When Ni5Au2Sn [I4/mmm] is calculated with HSE, the mean atomic volume is 13.3 Å³ per atom.

We ran MACE-MPA-0 (machine-learned potential) on CdSr2RhO5 [Immm] ((001) in-plane biaxial strain of -2.25%) and found that its mean atomic volume is 14.3 Å³ per atom.